Computed values

Compound, Space group, Case, Method, Result
(111)-oriented orthorhombic Sr3CaCu4O8 surface, No. 47, "SrO-terminated, with CuO, SrO, CuO and CaO beneath and, on the other side, CuO-terminated, with SrO, CuO and CaO beneath", DFT-r2SCAN, avg. surface energy γs 1.14 J m-2; energy of occupied surface states above the valence band maximum 0.14 eV; average isotropic surface stress (positive = tensile) 0.4 N/m
Mo0.75Sn0.25O2, No. 136, disordered solid solution, r²SCAN+U, E_f -2.02 eV/atom